Computed values

* H-terminated Si(100)-(2×1) (one H per dimer atom), band of the rock of CH3 bonded to C (mixed with the C-C stretch of CH3 bonded to C; rock of CH3 bonded to N; the lower in wavenumber of 2 such; 3 modes per cell) at the reacting site after the step Si-H* + Hf(NEtMe)4 → Si-Hf(NEtMe)3* + HNEtMe, supercell cross-section 1.2 nm²: r2SCAN+rVV10 (remark: the product may have lower forms) assigned motion's contribution to the vibrational band 32 %
* Q³ α-cristobalite SiO2(101) surface (4.9 SiOH nm⁻²), band of the bend of OH bonded to Hf and Si (one mode per cell) at the reacting site after the step O-HfCl3* + tBuOH → O-HfCl2(OtBu)* + HCl (earlier: HfCl4 binds at O-H and loses Cl as HCl), supercell cross-section 1.6 nm²: r2SCAN+rVV10 (remark: the product may have lower forms) assigned motion's contribution to the vibrational band 73 %